formula, space group, theory, density of states within about 0.2 eV of the Fermi level [states/eV per atom]
La3Zn2N3P2, "I4/mmm, #139", hybrid DFT (HSE06), 0.295